{"compound": "ordered Mg₀.₂₅Zn₀.₇₅Se", "space_group": "Cm", "method": "PBEsol", "bulk modulus B [GPa]": 60}
{"compound": "Pb₂ZnSTe₂", "space_group": "P-3m1", "method": "PBEsol", "bulk modulus B [GPa]": 55}